crystal; space group; case; method; result
ordered Ga₀.₅Al₀.₅P; P3m1, no. 156; +1% biaxial strain in the (0001) plane; rev-vdW-DF2; "strain-induced change in total energy 2.315 meV per atom; ⟨σ_∥⟩ (tension positive) 1.846 GPa"
InAl₂PAs₂; I4̄m2, no. 119; -0.75% biaxial strain in the (001) plane; PET-OMat-S (machine-learned potential); "strain-induced change in total energy 0.837 meV per atom; ⟨σ_∥⟩ (tension positive) -0.741 GPa"
MgO; Fm3̄m, no. 225; +3.38% shear strain between [001] and [110]; r2SCAN+D4; "strain-induced change in total energy 5.231 meV per atom; shear stress σ_s 5.426 GPa"
wurtzite SiC; -; +1% biaxial strain in the (0001) plane; EDIP (force field); "strain-induced change in total energy 3.253 meV per atom; ⟨σ_∥⟩ (tension positive) 4.960 GPa"
ordered Mg₀.₅Cd₀.₅S; P3m1, no. 156; -1.5% uniaxial strain along [0001]; RPBE; "strain-induced change in total energy 1.079 meV per atom; uniaxial stress σ (positive in tension) -0.878 GPa"
Mg₂Si; Fm3̄m, no. 225; +3% uniaxial strain along [001], other dimensions held; PBEsol; "strain-induced change in total energy 6.214 meV per atom; uniaxial stress σ (positive in tension) 3.364 GPa"
ordered ZnS₀.₅Te₀.₅; P3m1, no. 156; -1% biaxial strain in the (0001) plane; PBE; "strain-induced change in total energy 2.075 meV per atom; ⟨σ_∥⟩ (tension positive) -1.134 GPa"
ordered Mg₀.₅Zn₀.₅O; P4/mmm, no. 123; +2.4% biaxial strain in the (110) plane, other dimensions held; PET-MAD-S 1.6 (machine-learned potential); "strain-induced change in total energy 12.18 meV per atom; ⟨σ_∥⟩ (tension positive) 7.952 GPa"